Computed values

GFN1-xTB (tight binding) predicts that SnSi7C8 (F-43m) (remark: without LO-TO splitting) has a maximum zone-center phonon frequency (no LO-TO splitting) of 752 cm^-1.